First-principles data

NaCd (space group Pmmn) / DFT (PBEsol) / calculated electronic band gap: 0.00 eV
trigonal W2S3Se (space group P3m1), (0001) in-plane biaxial strain of +1.2% / PBE0@PBE / calculated electronic band gap: 1.91 eV